{"formula": "BaSr₂AlO₄F", "sg": "I4/mcm", "case": "substitutional yttrium on the strontium site, sublattice concentration 1/8", "xc": "GGA-PBEsol", "remark": "doubtful: the moment doesn't fit the electron count, so bands are partly filled on this k-mesh", "net spin moment of the cell [μB]": 0.651, "largest spin moment on one atom [μB]": 0.125}